Simulation summary

## amorphous InGaZnO4 of low density (5.53 g/cm³), Zn atom (bonded to 4 O; 3.95 Å from the defect) at an O vacancy (charge +2; the missing O was bonded to 1 Ga and 3 Zn; nearest metals Ga at 2.3 Å, Zn at 2.6 Å, Zn at 3.1 Å, Zn at 3.5 Å and Ga at 3.6 Å)
HSE06 on r²SCAN geometries results
remark: such values missed their lab check; a learned potential made the glass
quadrupole coupling C_Q of ⁶⁷Zn: 23.2 MHz